First-principles data

| Crystal | Symmetry | Case | Theory | Remark | Result |
|---|---|---|---|---|---|
| 4H-SiC | - | germanium–magnesium complex (Ge_{Si}–Mg_{Si}), on the hexagonal site of Si and the quasi-cubic site of Si, net spin 1 μB at charge -1 and 0 μB at charge -2 | DD-r2SCAN | the pair isn't bound at some charges; such values missed their lab check | photon energy of vertical emission on electron capture at charge -1, if radiative 1.71 eV; E_abs for electron photoemission to the conduction band from q = -2 (vertical) 2.49 eV; vertical transition energy for radiative hole capture, initial charge state -2 1.01 eV; vertical excitation energy from the VBM to the defect level, initial charge state -1 1.79 eV |
| otherwise clean Si₀.₅Ge₀.₅(001)(2×1) of an unrelaxed epilayer lattice-locked to silicon, −2.0% biaxial strain | - | reaction AsH* → As* + H* (decomposition of an adsorbed fragment; the group's H moves to a surface Si atom that is two bonds from its site) bridging the two atoms of one dimer (Si and Si), 2.36 nm² cell | rev-vdW-DF2//r2SCAN+rVV10 | not checked against measurements; one random arrangement of the alloy | reaction energy ΔE -0.07 eV |
| Zn diffusion in the Ru bulk | - | - | DFT-PBEsol | the same calculation in r2SCAN missed its lab check | Arrhenius activation energy for diffusion, including any point-defect formation term 4.98 eV |
| Zr solute at a Σ27 [11̄0](115) symmetric tilt GB in FCC Cu | - | substituting for Cu 1.4 Å from the boundary plane, one solute atom per 1.00 nm² | DFT (r2SCAN) | this method missed its lab check | impurity segregation energy with respect to the substitutional position in bulk Cu (negative = attractive) -0.29 eV |
| process HOCl + Ge(GeH₃)₄ → HCl + Ge(GeH₃)₃(OGeH₃) in the aqueous phase | - | undissociated molecules at 1 mol/L in pure water, no explicit solvent | r2SCAN-D4/SMD//B3LYP-D4 | checked against only a few measurements | free-energy change ΔG from reactants to products at 25 °C -241.4 kJ mol⁻¹ |
| an extra Co atom in amorphous SiO2 of ordinary density, built by bond switching | - | charge +1, Fermi level at mid-gap, mean over cells' lowest sites | r2SCAN+rVV10 on r2SCAN geometries | not checked against measurements; the glass is a bond-switching model | formation energy in the Co-rich limit (bulk Co reference) 2.44 eV; solution energy relative to an isolated Co atom -2.45 eV |
| fluorine-on-oxygen substitutional defect in amorphous indium-gallium-zinc oxide (In:Ga:Zn molar ratio of 3:2:1) | - | at an O site originally bonded to Ga at 1.85 Å, Ga at 1.88 Å, In at 2.20 Å | HISS | a learned potential made the glass; not checked against measurements; one site in one model | Fermi level, counted upwards from the conduction band minimum, at which the ion takes two electrons and parts into a neutral O vacancy and a distant ion (charge +1) 0.40 eV |
| Al₃Ir | P6₃/mmc | free-standing (0001) slab, 1.93 nm thick,, 15 atomic layers, both faces Al-terminated and cut 1.32 Å above the next Al/Ir layer | DFT (r2SCAN) | magnetic here, unlike the bulk, perhaps spuriously | Fermi-level DOS per atom 0.212 states/(eV atom) |
| In-Ga-Zn oxide (amorphous, 4:1:1 metal atomic ratio) | - | O atom (neighbours In at 2.12 Å (which has 6 O), In at 2.15 Å (4 O), In at 2.22 Å (6 O), In at 2.33 Å (5 O); 2.38 Å from the defect) at an O vacancy (charge 0; the missing O was bonded to 4 In; nearest metals In at 1.6 Å, In at 1.9 Å, In at 2.0 Å, In at 2.7 Å and In at 3.6 Å) | LAK ΔSCF on r2SCAN geometries | not checked against measurements; a learned potential made the glass | ΔEB(O 1s) with respect to the pristine-film O average -0.08 eV |
| near-interface dangling-bond defect on a C atom bonded to three Si atoms, in SiO₂ on the polar (0001)/(000-1) surfaces of 4H-SiC | - | 0.8 Å into the 4H-SiC from interface 2, the C face, (000-1), of 4H-SiC against SiO2, total charge +1, reaction: among the atoms of C-H + H on an anion, a step that breaks O-H and forms C-H | HISS | one path at one site in one model; a more direct path may be much lower; the same calculation in HSE06 missed its lab check | ΔETS vs. neutral dangling bond, gas-phase H₂ and a hole at the 4H-SiC valence band maximum -1.63 eV |
| short-circuited VN(001)/PbZr₀.₅Ti₀.₅O₃(001)/VN(001) heterostructure with PbZr₀.₅Ti₀.₅O₃ in the tetragonal P4mm phase | - | 17 cation planes thick, ending in (Zr,Ti)O2, ordered alloy, rock-salt VN strained to fit the film, abrupt single-domain model | r2SCAN+rVV10 | not checked against measurements; sensitive to spin; carriers spilled into the film in r2SCAN+rVV10, so barriers and fields reflect a pinned band edge, not the interface | electric displacement at the centre of the film 77.7 μC/cm2 |
| amorphous GaZnO_x (Ga/Zn = 1/1) | - | Zn atom (bonded to 3 O at 1.84 to 1.97 Å), defect-free, quenched sample 3 | HSE06 on r2SCAN geometries | such values missed their lab check; a learned potential made the glass | electric quadrupole interaction constant C_Q(⁶⁷Zn) 49.6 MHz |
| H transfer from Pt(acac)2* to the Pt(111) surface to give Pt(CH₃C(O)CHC(CH₂)O)(acac)* + H* | - | acac: acetylacetonate | harmonic transition-state theory on rev-vdW-DF2 | this method missed its lab check on barriers | base-10 logarithm of the forward reaction rate constant in s⁻¹ at 200 °C 6.0; base-10 logarithm of the forward reaction rate constant in s⁻¹ at 300 °C 7.0; base-10 logarithm of the forward reaction rate constant in s⁻¹ at 400 °C 7.8; log10 of the backward rate constant in site⁻¹ s⁻¹ at 300 °C and unit coverages 4.0; log10 of the reaction probability per gas-surface collision at 300 °C 0.0 |
| HCOOH* → HCOO* + H* on Mo(110) already carrying 2.7 × 10¹⁴ N(CH₃)₂/cm² | - | 1.12 nm² cell | RPBE//rev-vdW-DF2 | - | energy barrier for the surface reaction from the adsorbed initial state 0.37 eV; reverse activation barrier from the separately adsorbed products 1.78 eV; transition-state destabilisation relative to the clean surface, both energies referenced to the gas (positive = less stable) 0.01 eV |
| monoclinic ZrO₂ | - | germanium–titanium complex (Ge_{Zr}–Ti_{Zr}), charge +1, spin 1/2, about C1 symmetry, nucleus: O with 1 Ti at 2.02 Å, 2 Zr at 2.23 to 2.35 Å and 1 O at 2.30 Å, with the most spin | PBEsol on HSE06 geometries | a lower, rearranged state exists | isotropic hyperfine interaction with the oxygen-17 nucleus -35.8 MHz; ¹⁷O anisotropic HFCC A_aniso (A∥ = A_iso + 2A_aniso) -86.4 MHz; ¹⁷O quadrupole coupling constant -7.66 MHz; spin density integrated over the atom's Voronoi cell 0.569 electrons |
| gaseous YEt2(OH) | - | name: diethyl(hydroxo)yttrium | ωB97M-V//ωB97X-D3(BJ) | - | contribution of yttrium 5s atomic orbitals to the molecular orbital holding the excess electron in the rearranged anion 40 %; contribution of yttrium 4d atomic orbitals to the molecular orbital holding the excess electron in the rearranged anion 18 %; excess-electron orbital weight outside the occupied shells of the isolated atoms (rearranged anion) 35 %; excess-electron orbital RMS radius, rearranged anion 2.9 angstrom |